compound  case  method  remark  result
the reaction Ru(OH)* → Ru* + OH* on Ru(0001)  -  r2SCAN+rVV10//rev-vdW-DF2  the same calculation in rev-vdW-DF2 missed its lab check  activation energy (E_a) relative to the adsorbed reactant state 0.84 eV
bond scission of adsorbed N(CH3)2 that gives CH3NCH2* and H* on molybdenum (111)  -  RPBE//rev-vdW-DF2  -  activation energy (E_a) relative to the adsorbed reactant state 0.64 eV
reaction RhCp(CO)2* → RhCp(CO)* + CO* on Rh(111) precovered with 5.1 H per nm²  in-plane cell area 1.57 nm²  RPBE//rev-vdW-DF2  -  activation energy (E_a) relative to the adsorbed reactant state 0.07 eV; apparent activation barrier, referenced to the gas-phase reactant -1.25 eV; change in transition-state energy from the clean surface, with both energies relative to the gas 0.13 eV
the reaction Ru(CH3C(CH2)C(CH2)CH2)* → Ru* + CH3C(CH2)C(CH2)CH2* on Al-terminated RuAl(100)  -  r2SCAN+rVV10//rev-vdW-DF2  the same calculation in rev-vdW-DF2 missed its lab check; DFT didn't follow the whole path  activation energy (E_a) relative to the adsorbed reactant state 1.46 eV
the reaction CH3CHCH2* → CH3CHCH* + H* on Co/Si-terminated CoSi(100)  -  rev-vdW-DF2  this method missed its lab check  activation energy (E_a) relative to the adsorbed reactant state 1.00 eV; apparent activation barrier, referenced to the gas-phase reactant -0.32 eV
reaction IrO(chd)* → Ir(chd)* + O* on Ir(111)  chd: 1,3-cyclohexadiene  optB88-vdW//rev-vdW-DF2  the same calculation in rev-vdW-DF2 missed its lab check  activation energy (E_a) relative to the adsorbed reactant state 0.31 eV